DFT results

At the DFT (r2SCAN) level, gallium and vanadium co-doped ZrO₂, antipolar orthorhombic phase (Pbca), at 9.38% and 9.38% of cation sites, respectively (no applied stress, one SQS realization with cell contents Zr₂₆Ga₃V₃O₆₄) (remark: not checked against measurements) shows a shortest edge of the pseudocubic cell of 5.007 Å, a middle edge of the pseudocubic cell of 5.082 Å and a longest edge of the pseudocubic cell of 5.236 Å.